First-principles data

Cr2HfZrN4 (space group R3m), C substituting for N (site 4 of 8), 4.17% C / r2SCAN meta-GGA / density of states within about 0.4 eV of the Fermi energy: 0.243 states/eV per atom / spin polarisation in the vicinity of the Fermi level: -21.55 % / net spin magnetic moment per cell: 28.18 Bohr magnetons / highest spin magnetic moment among all atomic sites: 2.728 Bohr magnetons
tetragonal MgNbPt2 (space group P4/mmm, tetragonal), neutral niobium monovacancy, 32 atoms per supercell / r²SCAN+SOC / density of states within about 0.4 eV of the Fermi energy: 0.471 states/eV per atom
monoclinic Mn3As (space group P21/m, monoclinic), lead replacing arsenic, 1 of 8 replaced / r2SCAN meta-GGA (remark: doubtful: the cells may be in different spin or electronic states, so their differences needn't come from the stated change) / density of states within about 0.4 eV of the Fermi energy: 0.560 states/eV per atom / spin polarisation in the vicinity of the Fermi level: -45.05 % / net spin magnetic moment per cell: 26.69 Bohr magnetons
orthorhombic Sn3Ge5 (space group Fmm2, orthorhombic), antimony replacing germanium (site 2 of 3), 1 of 20 replaced / r²SCAN+SOC / density of states within about 0.4 eV of the Fermi energy: 0.137 states/eV per atom
NbW2S5Te (space group Cm) / DFT-LDA / density of states within about 0.4 eV of the Fermi energy: 0.406 states/eV per atom
tetragonal Pd9AgZn2 (space group P4/mmm, tetragonal), neutral palladium monovacancy (site 2 of 4), 48 atoms per supercell / vdW-DF2 / density of states within about 0.4 eV of the Fermi energy: 0.838 states/eV per atom
cubic Au3Cu (space group Pm-3m, cubic), palladium replacing copper, 1 of 8 replaced / DFT (PBEsol) / density of states within about 0.4 eV of the Fermi energy: 0.303 states/eV per atom
hexagonal NbAu2 (space group P6/mmm, hexagonal) / TPSS / density of states within about 0.4 eV of the Fermi energy: 0.377 states/eV per atom